Simulation summary

Q: What does hybrid DFT (HSE06) give for Pt₅ZnSe (#123)?
A: The computed bandgap is 0.00 eV.

Q: What does HSE06+D3(BJ) give for Mo₃SSe₄Te (#8) (-2.4% (100) biaxial strain)?
A: The computed bandgap is 1.31 eV.

Q: What does MACE-MPA-0 (machine-learned potential) give for Ag₂TeI₄ (#87) (+1.6% (100) biaxial strain)?
A: The E_strained − E_unstrained is 1.147 meV per atom and the average in-plane stress (tensile positive) is 0.263 GPa.

Q: What does DFT-PBEsol give for SrCoRuGe2 (I-4m2)?
A: The B_0 is 91 GPa.

Task: estimate the r2SCAN+D3(BJ)-ATM result for SrSnO₃ (#63) (remark: without LO-TO splitting).
Answer: highest-frequency Γ mode without LO–TO splitting 686 1/cm

Q: What does hybrid DFT (HSE06) give for Sc₃GeTe₂ (#71)?
A: The average DOS within approximately ±0.2 eV of the Fermi level is 0.323 states/eV per atom, the Hill shear modulus is 44.89 GPa, the isotropic Young's modulus in the Voigt–Reuss–Hill (VRH) scheme is 111.3 GPa, the ν_H is 0.240, the longitudinal acoustic velocity (polycrystalline average) is 4.941 km/s and the polycrystalline transverse sound velocity is 2.891 km/s.

Task: estimate the HLE16 result for Cs₂TeCl₄Br₂ (#139).
Answer: average electron effective mass 1.06 m₀

Task: estimate the DFT-PBEsol result for Ti₃TaNb₂Mo₃Al₃ (#35).
Answer: B_0 166 GPa